[PBEsol ΔSCF on r²SCAN geometries] TaN(001)/a-Al2O3/TaN(001) stack with 4.8 extra O atoms per nm², Al atom (bonded to 5 O at 1.93 to 2.13 Å and 1 C at 1.94 Å; bonded to the added C; 4.0 Å into the amorphous Al2O3 from the electrode's outer plane) at C on O's site (2.1 Å into the amorphous Al2O3 from the electrode's outer plane) in a stack (remark: atoms' shifts narrowly missed their lab check; one small model of the interface; the stack has a lower, rebuilt form; the oxide's binding energies are probably too high): Al 2p core-electron binding energy (CEBE) from the Fermi level, with one-line calibration to experiment = 74.53 eV